DFT results

cubic BiNiZr in F$\bar{4}$3m; PBEsol+SOC; room-temperature resistivity 55.0 μΩ·cm
Ca3Ni4Ga4 in I-43m; DFT-r2SCAN; room-temperature resistivity 35.0 μΩ·cm
cubic InHfAu$_{2}$ in Fm$\bar{3}$m; DFT-r2SCAN; room-temperature resistivity 19.0 μΩ·cm
orthorhombic AlHo$_{2}$Si$_{2}$ in Immm; DFT-r2SCAN; room-temperature resistivity 25.0 μΩ·cm
tetragonal SnAg$_{3}$ in I4/mmm; PBEsol+SOC; room-temperature resistivity 9.7 μΩ·cm; vs measured: SnAg3 (Cu3Ti type (oP8), Pmmn): resistivity 12.5 μΩ cm
orthorhombic Pd$_{3}$Ti$_{2}$ in Cmcm; DFT-r2SCAN; room-temperature resistivity 49.0 μΩ·cm
trigonal Al$_{2}$SrBaGe$_{2}$ in P$\bar{3}$m1; DFT-r2SCAN; room-temperature resistivity 120.0 μΩ·cm
IrO2 in P42/mnm; PBEsol+SOC; room-temperature resistivity 12.0 μΩ·cm; vs measured: resistivity 49 μΩ cm (rutile, 300 K)